Simulation summary

* Ta at the Σ7 (21-30)[0001] symmetric tilt grain boundary in hcp Ru, substituting for Ru, 1.64 solute atoms per nm²: LAK + Landauer transport (remark: the same calculation in r2SCAN missed its lab check on pure metals' clean boundaries; may not be converged) RA_doped − RA_clean 0.068 fΩ m², specific resistance 0.647 fΩ m², mean electron reflection probability 48.7 %, specific Landauer conductance (per unit area) 0.7535 ×10¹⁵ S/m²
* carbon impurity at the Σ5 (310)[001] symmetric tilt boundary in fcc copper, interstitial, 4.95 solute atoms per nm²: LAK + Landauer transport (remark: the same calculation in r2SCAN missed its lab check on pure metals' clean boundaries) RA_doped − RA_clean 0.589 fΩ m², specific resistance 0.747 fΩ m², mean electron reflection probability 46.0 %, specific Landauer conductance (per unit area) 0.6161 ×10¹⁵ S/m²
* ruthenium impurity at the Σ5 (210)[001] symmetric tilt boundary in fcc iridium, substituting for Ir, 1.21 solute atoms per nm²: LAK + Landauer transport (remark: the same calculation in r2SCAN missed its lab check on pure metals' clean boundaries; the solute hardly binds there; the solute's site lies off the boundary plane; may not be converged) RA_doped − RA_clean 0.028 fΩ m², specific resistance 0.512 fΩ m², mean electron reflection probability 50.9 %, specific Landauer conductance (per unit area) 0.9934 ×10¹⁵ S/m²
* hydrogen impurity at the Σ5 (210)[001] symmetric tilt boundary in fcc rhodium, interstitial, 3.1 solute atoms per nm²: r²SCAN + Landauer transport (remark: this method missed its lab check on pure metals' clean boundaries; may not be converged) RA_doped − RA_clean 0.002 fΩ m², specific resistance 0.311 fΩ m², mean electron reflection probability 42.3 %, specific Landauer conductance (per unit area) 1.360 ×10¹⁵ S/m²